Calculated properties

Compound & Symmetry & System & Theory & Result \\
\hline
BaSc2Si2O8 & R-3 & - & DFT-r2SCAN & shear modulus of elasticity 46 GPa; elastic modulus (E) 112 GPa \\
SrHg3Ti4O12 & R-3 & - & DD-r2SCANH with spin-orbit coupling & theoretical VBM–CBM gap 3.63 eV \\
Sn$_{4}$CuK$_{3}$ & Pmmn & - & DFT-HSE06 & V/N 36.2 Å3/atom \\
Ni2GaGe & Pmm2 & - & DFT-r2SCAN & magnetization M 0.00 μB per atom \\
CuPN2 & I-42d & temperature: 300 & Boltzmann equation in the hybrid HSE06 & average κ$_{L}$ at 300 K (HSE06, BTE) 19.41 W/m·K; phonon thermal conductivity κ$_{ph}$ at 300 K in the direction of poorest heat conduction, calculated with HSE06 18.4 W/m·K; κ$_{L}$,max/κ$_{L}$,min at 300 K (HSE06, BTE) 1.17; average phonon broadening relative to mode frequency at 300 K from the BTE with the HSE06 hybrid functional 2.20 %; κ$_{C}$/(κ$_{P}$ + κ$_{C}$) at 300 K (phonon BTE, HSE06) 1.75 % \\
WTeI (110) surface & F$\bar{4}$3m & - & r2SCAN+rVV10 & E$_{surf}$ 0.48 J/m² \\
Au$_{3}$Hf$_{2}$ (110) surface & I4/mmm & - & r2SCAN+rVV10 & work function Φ 4.55 eV \\
AlY$_{3}$N$_{2}$ & P6$_{3}$/mmc & - & DFT-r2SCAN & theoretical VBM–CBM gap 0.00 eV \\
YCu3Te3 & R-3 & - & DFT-r2SCAN & magnetization M 0.00 μB per atom \\
YReCo & Imma & (001) surface & DFT-r2SCAN & E$_{surf}$ 2.09 J/m² \\
TaAuAg$_{2}$Te$_{4}$ & P$\bar{4}$2m & - & DFT-HSE06 & theoretical VBM–CBM gap 1.70 eV \\
Co$_{2}$CuO$_{4}$ & I4$_{1}$/amd & - & DFT-r2SCAN & mass per unit volume 6.35 g/cm³; ΔE vs. competing phases -7 meV atom⁻¹; cohesive energy per atom 4.72 eV/atom \\